A Zn atom (with a share of the trapped electrons; neighbours O at 1.89, 1.97 and 2.18 Å; nearest metal Zn at 2.40 Å; 2.2 Å from the defect) at an O vacancy holding one H (charge -1; as H on metal; the missing O was bonded to 1 Ga and 3 Zn; nearest metals Zn at 1.6 Å, Zn at 2.2 Å, Zn at 2.2 Å, Ga at 2.3 Å and Zn at 3.3 Å) in Ga-Zn-O in the amorphous phase (Ga:Zn at. ratio 1:5) was studied in HSE06 on r2SCAN geometries (remark: such values missed their lab check; a learned potential made the glass; it may ionize in a larger cell; metals trap two of the electrons, and in HSE06 such forms are almost never as stable as charge +1), where its QCC C_Q for Zn-67 equals 33.3 MHz and its EFG asymmetry parameter η equals 0.62.
Within r2SCAN, a Zn atom (bonded to 4 O; 3.45 Å from the defect) at interstitial H (charge +1; as a hydroxyl; nearest metals Zn at 2.3 Å, Zn at 2.5 Å, Ga at 2.6 Å, Zn at 2.8 Å and Zn at 2.9 Å) in Ga-Zn-O in the amorphous phase (Ga:Zn at. ratio 1:2) (remark: such values missed their lab check; a learned potential made the glass) is found to have a QCC C_Q for Zn-67 of 21.1 MHz and an EFG asymmetry parameter η of 0.37.
Within LAK on r2SCAN geometries, a Zn atom (bonded to 4 O; 3.15 Å from the defect) at an O vacancy holding one H (charge +1; as H on metal; the missing O was bonded to 2 Ga and 2 Zn; nearest metals Ga at 1.8 Å, Ga at 2.1 Å, Zn at 2.4 Å, Zn at 2.4 Å and Zn at 3.5 Å) in Ga-Zn-O in the amorphous phase (Ga:Zn at. ratio 1:1) (remark: such values missed their lab check; a learned potential made the glass) is found to have a QCC C_Q for Zn-67 of 22.6 MHz.